Computed values

Formula	System	Method	Remark	Result
Pt(111) surface under thermal ALD of Pt with Pt(CH2CHCH2)2, O2 and H2 supplied in turn	doses: 10 Pa for 2 s then 100 Pa for 10 s then 100 Pa for 10 s, with 5 s purges	a mean-field microkinetic model on optB88-vdW//rev-vdW-DF2 (worse than guessing on published processes)	this model missed its lab check; the precursor already loosens a ligand as it lands; the model has no sink for the precursor's carbon, so any that stays limits growth; near this end, growth that counts as self-limited may still rise with the dose	lowest temperature of the ALD window (scanned from 50 to 400 °C) 275 °C
Ge(100)-(2×1), with one H on each dimer atom	band of the C-H stretch of CH3 bonded to N (the higher in wavenumber of 2 such; one mode per cell) at the reacting site after the step Ge-H* + Hf(NEtMe)4 → Ge-NEtMe* + HfH(NEtMe)3, 1.3 nm² cell	r2SCAN+rVV10	not checked against measurements; the product may have lower forms	infrared intensity (per cell, field normal to the surface) 21 km/mol
polar o-phase (Pca21) Hf0.5Zr0.5O2(001) with RuAl(110) top and bottom contacts shorted together	8 cation planes thick, ordered alloy, CsCl-type RuAl strained to fit the film, abrupt single-domain model, polarization counted from cubic fluorite, with 1/2 O added and 1/2 H added for each outermost cation at its top interface, polarized away from the top interface	PBEsol with a finer k-mesh on r2SCAN+rVV10 geometries	the same calculation in HSE06 missed its lab check	electron barrier (interface that the polarization points away from) 1.37 eV; electron barrier (interface that the polarization points toward) 1.47 eV; hole barrier (interface that the polarization points away from) 2.67 eV; hole barrier (interface that the polarization points toward) 2.58 eV
interstitial Ni in amorphous La2Si2O7	q = 0, average of the lowest-energy sites of the cells	DFT-r2SCAN	not checked against measurements; a learned potential made the glass	solution energy (against bulk Ni) 1.65 eV; solution energy (against a free Ni atom) -2.94 eV
AlI3* on Al-terminated θ-CuAl2(001) with 2.2 dmap/nm²	1.83 nm² cell, dmap: 1-dimethylamino-2-propoxide	rev-vdW-DF2	this method missed its lab check on clean surfaces; the surface itself rearranges	adsorption energy (negative if bound) -2.06 eV
GaN	S(N)-Cd(Ga), ground-state structure at each charge state q	DD-r2SCAN	not checked against measurements	lowest principal value of the elastic dipole (positive if it expands the crystal) (charge 0) 22.9 eV; middle principal value of the elastic dipole (positive if it expands the crystal) (charge 0) 27.0 eV; highest principal value of the elastic dipole (positive if it expands the crystal) (charge 0) 27.3 eV
V_O–2F complex near the a-SiO2/β-Ga2O3(-201) interface	β-Ga2O3, d = 1.0 Å from interface 1	DFT-HSE06	one site in one model; not checked against measurements	binding energy (positive if bound) relative to 2 free F atoms (charge 0 before and after) 9.39 eV; binding energy (positive if bound) relative to 2 free F atoms (Fermi level at the VBM of β-Ga2O3) 4.48 eV; binding energy (positive if bound) relative to 2 free F atoms (Fermi level at mid-gap of β-Ga2O3) 8.68 eV; binding energy (positive if bound) relative to 2 free F atoms (Fermi level at the CBM of β-Ga2O3) 9.39 eV
uncovered amorphous InGaZnO4	band of the rock of CH3 bonded to Al (the higher in wavenumber of 2 such; one mode per cell) at the reacting site after the step AlMe2* → AlMe* + Me* (earlier: AlMe3 monomer dissociates at its bond to Me), computational cell 1.2 nm² in area	DFT-PBEsol	not checked against measurements; one small patch, and a learned potential made the glass; the product may have lower forms	infrared intensity (per cell, field normal to the surface) 1.7 km/mol